First-principles data

| Compound | Space group | Method | Result | experimental value |
|---|---|---|---|---|
| Sr7Zr(BO3)6 | R-3 | r²SCAN | average linear thermal expansion coefficient at room temperature 7.3 10⁻⁶/K; mean coefficient of linear thermal expansion from 300 to 1000 K 8.6 10⁻⁶/K; fully quasi-harmonic thermal expansion coefficient at room temperature 7.3 10⁻⁶/K; thermodynamic Gruneisen parameter (300 K) 0.53; isochoric temperature derivative of pressure at room temperature 1.1 MPa/K; zero-point volume expansion 0.85 % of volume | - |
| Bi2(SO4)3 | C2/c | r²SCAN | average linear thermal expansion coefficient at room temperature 13.8 10⁻⁶/K; thermodynamic Gruneisen parameter (300 K) 0.75; isochoric temperature derivative of pressure at room temperature 1.4 MPa/K; zero-point volume expansion 0.70 % of volume; V(300 K) 14.51 Å3/atom; density at room temperature 4.75 g cm⁻³ | Bi2(SO4)3 (phase not stated): density = 5.08 g/cm³ |